LaPd3(110) contact on SrY2O4(001) / r2SCAN+rVV10 with HSE06 band edges (remark: this method failed a lab check: a barrier's change between two metals on one substrate) / Ec − EF at the interface 1.43 eV / EF − Ev at the interface 3.87 eV
P4/mbm Ta3B2(100) on Pnma LaAsTe(001) / r2SCAN+rVV10 with HSE06 band edges (remark: this method failed a lab check: a barrier's change between two metals on one substrate) / Ec − EF at the interface -0.14 eV / EF − Ev at the interface 0.59 eV
amorphous B2O3 on Ga2AsP / r2SCAN with hybrid band edges (remark: a learned potential made the glass; this method failed its lab check) / conduction-band offset ΔEc (B2O3 relative to Ga2AsP) 4.107 eV / valence-band offset ΔEv (hole barrier) 4.462 eV
ScRh3 on Ga2AsP(001) / r2SCAN with HSE06 band edges (remark: this method failed its lab check) / Ec − EF at the interface 1.08 eV / EF − Ev at the interface 0.72 eV